optB88-vdW//rev-vdW-DF2 predicts that the dissociation of adsorbed RuO(Me-amd) into adsorbed RuO and adsorbed Me-amd on Ru(101̄1) (Me-amd: N,N'-dimethylacetamidinate) (remark: this method puts whole depositions too far uphill) has a ΔE of reaction with adsorbates at infinite separation of -0.01 eV.
rev-vdW-DF2//r²SCAN+rVV10 gives the reaction HfCp2Cl2 → Hf(C5H5)2Cl* + Cl* (HfCp2Cl2 = dichlorobis(cyclopentadienyl)hafnium) on bare Mo(110) (1.12 nm² cell) (remark: not checked against measurements) a reaction energy with the products still adsorbed, referenced to the separated reactants of -2.25 eV.